First-principles data

formula	space group	theory	result
LaO4Ta	C2/c	DFT (r2SCAN)	single-axis rms displacement u_rms (La, 298 K) 0.068 Å; single-axis rms displacement u_rms (Ta, 298 K) 0.063 Å; single-axis rms displacement u_rms (O, 298 K) 0.085 Å
Mo3O8ScZn	Cc	r²SCAN+U	single-axis rms displacement u_rms (Zn, 298 K) 0.078 Å; single-axis rms displacement u_rms (Sc, 298 K) 0.073 Å; single-axis rms displacement u_rms (Mo, 298 K) 0.067 Å; single-axis rms displacement u_rms (O, 298 K) 0.080 Å
HoTiSi	P4/nmm	DFT (r2SCAN)	single-axis rms displacement u_rms (Ho, 298 K) 0.074 Å; single-axis rms displacement u_rms (Ti, 298 K) 0.074 Å; single-axis rms displacement u_rms (Si, 298 K) 0.077 Å
BaSr3Te4	Pm-3m	r²SCAN+rVV10	single-axis rms displacement u_rms (Ba, 298 K) 0.105 Å; single-axis rms displacement u_rms (Sr, 298 K) 0.114 Å; single-axis rms displacement u_rms (Te, 298 K) 0.109 Å
Na2TcBr6	P21/c	r²SCAN+rVV10	single-axis rms displacement u_rms (Na, 298 K) 0.205 Å; single-axis rms displacement u_rms (Tc, 298 K) 0.124 Å; single-axis rms displacement u_rms (Br, 298 K) 0.153 Å
Mn3Ir	P63/mmc	DFT (r2SCAN)	single-axis rms displacement u_rms (Mn, 298 K) 0.077 Å; single-axis rms displacement u_rms (Ir, 298 K) 0.070 Å
Al2Br8Ti	C2/c	r²SCAN+U+rVV10	single-axis rms displacement u_rms (Al, 298 K) 0.151 Å; single-axis rms displacement u_rms (Ti, 298 K) 0.149 Å; single-axis rms displacement u_rms (Br, 298 K) 0.172 Å
HfGa2-type Al2Ti	-	DFT (r2SCAN)	single-axis rms displacement u_rms (Ti, 298 K) 0.064 Å; single-axis rms displacement u_rms (Al, 298 K) 0.072 Å
AlInMnS4	I-4	DFT (r2SCAN)	single-axis rms displacement u_rms (Mn, 298 K) 0.115 Å; single-axis rms displacement u_rms (In, 298 K) 0.109 Å; single-axis rms displacement u_rms (Al, 298 K) 0.099 Å; single-axis rms displacement u_rms (S, 298 K) 0.107 Å
MnO6TeTi	P-31c	r²SCAN+U	single-axis rms displacement u_rms (Mn, 298 K) 0.086 Å; single-axis rms displacement u_rms (Ti, 298 K) 0.076 Å; single-axis rms displacement u_rms (Te, 298 K) 0.062 Å; single-axis rms displacement u_rms (O, 298 K) 0.079 Å
Al4P6S18	C2	r²SCAN+rVV10	single-axis rms displacement u_rms (Al, 298 K) 0.103 Å; single-axis rms displacement u_rms (P, 298 K) 0.092 Å; single-axis rms displacement u_rms (S, 298 K) 0.105 Å
Ag5Sr	P6/mmm	DFT (r2SCAN)	single-axis rms displacement u_rms (Sr, 298 K) 0.132 Å; single-axis rms displacement u_rms (Ag, 298 K) 0.113 Å
wurtzite BeS	-	DFT (r2SCAN)	single-axis rms displacement u_rms (Be, 298 K) 0.084 Å; single-axis rms displacement u_rms (S, 298 K) 0.070 Å
BaO3	Aea2	DFT (r2SCAN)	single-axis rms displacement u_rms (Ba, 298 K) 0.113 Å; single-axis rms displacement u_rms (O, 298 K) 0.139 Å
Be12Cr	I4/mmm	DFT (r2SCAN)	single-axis rms displacement u_rms (Cr, 298 K) 0.060 Å; single-axis rms displacement u_rms (Be, 298 K) 0.075 Å
Cd2Mn3O8	C2/m	r²SCAN+U	single-axis rms displacement u_rms (Cd, 298 K) 0.075 Å; single-axis rms displacement u_rms (Mn, 298 K) 0.060 Å; single-axis rms displacement u_rms (O, 298 K) 0.076 Å